Computed values

Q: What does HSE06 hybrid DFT give for Mg on Si's site next to a vacancy of Si in 4H-SiC [P63mc] (on the quasi-cubic site of Si and the quasi-cubic site of Si, net spin 0 μB at charge 0 and 1 μB at charge -1, in a metastable form at charge -1) (remark: the same atoms are lower as another defect; the spin is unsure; may be a broken-symmetry spin state; such values missed their lab check)?
A: The relaxation energy (charge 0, from the geometry of charge -1) is 0.41 eV, the Huang Rhys factor (charge 0, from the geometry of charge -1) is 6.2, the effective phonon energy (charge 0, along the 0/-1 configuration coordinate) is 58 meV, the relaxation energy (charge -1, from the geometry of charge 0) is 0.36 eV, the Huang Rhys factor (charge -1, from the geometry of charge 0) is 5.5 and the effective phonon energy (charge -1, along the 0/-1 configuration coordinate) is 56 meV.

Task: estimate the r²SCAN+rVV10 result for the reaction AlMe* → Al* + Me* (further dissociation; following AlMe3 → AlMe2* + Me* and then AlMe2* → AlMe* + Me*; the grafted Al is bonded to three Co of the surface) on adsorbate-free Co(0001) (0.84 nm² simulation cell).
Answer: Bader charge of the reacting Co atom at the transition state -0.21 e, Bader charge of the reacting Al atom at the transition state 1.16 e and Bader charge of the reacting C atom at the transition state -0.49 e